compound; space group; case; theory; remark; result
padmaite (BiPdSe); -; (001) slab, 6.4 Å thick; HSE06; doubtful: this k-mesh is coarse for a metal; ionization potential 4.92 eV
ordered Cd0.6Hg0.4Se; No. 8; -; r²SCAN; -; "lattice constant a 7.531 Å; lattice constant b 21.76 Å; lattice constant c 4.355 Å"
Ba5Sb4 (001) surface; No. 64; 4.5 Å thick; r²SCAN; -; surface energy 0.47 J/m²
Cu4Pd4Pt (100) surface; No. 139; 8.0 Å thick; PBEsol; -; density of states within about 0.2 eV of the Fermi level 1.143 states/eV per atom
AlB2N2P (100) surface; No. 119; 4.5 Å thick; PBEsol; -; work function 4.87 eV
RhNiF6; No. 148; O-for-F substitution (OF), O doping level: 4.17%; r²SCAN; -; largest spin moment on one atom 1.805 μB
NdTe3; No. 63; 2D sheet, thickness 1 layer; rVV10; -; largest spin moment on one atom 3.148 μB
AlGa6AsSb6; No. 160; neutral vacancy on the Sb sublattice (VSb) (site 1 of 6), vs. pure elements, 42 atoms/cell; PBEsol; -; defect formation energy 2.72 eV
Cu2HgSiSe2Te2; Aem2; -; PBEsol; -; energy of formation -0.14 eV per atom
ZnP2 (100) surface; No. 33; 13.8 Å thick; WC; doubtful: it includes the strain energy of another functional's geometry; surface energy 0.64 J/m²
KAsF6 (001) surface; No. 12; 8.4 Å thick; HSE06; -; ionization potential 11.66 eV
ReCs2FBr5; No. 107; neutral vacancy on the Br sublattice (VBr) (site 1 of 2), calculated in a cell of 36 atoms; r²SCAN; not the ground state; "net spin moment of the cell 13 μB; largest spin moment on one atom 2.261 μB"
V2Mg2O7; No. 12; neutral vacancy on the O sublattice (v_O) (2-fold site), vs. pure elements, 33 atoms/cell; SOGGA; doubtful: it includes the strain energy of another functional's geometry; defect formation energy 3.80 eV
AgPt (110) surface; No. 129; 3.9 Å thick; r²SCAN; doubtful; density of states within about 0.2 eV of the Fermi level 1.019 states/eV per atom
Hf2KCsTe4; No. 6; -; PBEsol; -; "density of states within about 0.4 eV of the Fermi level 0.449 states/eV per atom; energy of mixing from KHfTe2 and CsHfTe2 in the R3m structure 8.983 meV/atom"
InCdAg2La; No. 123; -; r²SCAN; -; "density 7.856 g/cm³; mean distance to the nearest neighbour 2.905 Å; lattice constant a 4.735 Å; lattice constant c 10.97 Å; mean distance from Cd to its 5 nearest neighbours 2.736 Å"
HgSb2; No. 164; neutral N at an interstitial site (N_i), 27-atom host supercell, Sb-rich regime; BEEF-vdW; doubtful: it includes the strain energy of another functional's geometry; defect formation energy 1.98 eV
orthorhombic SnCd2O4; -; C-for-O substitution (CO) (5-fold site), 1/16 substitution; PBEsol; -; "net spin moment of the cell 2 μB; largest spin moment on one atom 0.865 μB"
YFeF6; C2/m; -; LDA; -; largest spin moment on one atom 4.283 μB
WMo3Se2Te6; Cm; neutral Se vacancy (site 1 of 2), 24-atom cell, from the pure elements; TM; doubtful: it includes the strain energy of another functional's geometry; defect formation energy 3.63 eV
Au3Pd4Y; No. 51; Pt-for-Au substitution (PtAu) (site 2 of 3), 1/12 substitution; r²SCAN; -; "lattice constant a 9.276 Å; lattice constant b 6.016 Å; lattice constant c 4.884 Å; mean distance from the doped site to its 12 nearest neighbours 2.898 Å; change in volume per atom -0.422 %"
Al3Ga5As2Sb6; No. 6; C-for-As substitution (CAs) (next to 2 Al and 2 Ga), 1/4 substitution; MACE-MPA-0 (machine-learned potential); -; substitution energy 2.55 eV
FePdP; P4/nmm; (100) surface, 7.2 Å film; r2SCAN+rVV10; -; work function 5.03 eV
CdAt2; R-3m; -; PET-MAD-S 1.6+D3(BJ) (machine-learned potential); -; volume 37.5 Å³ per atom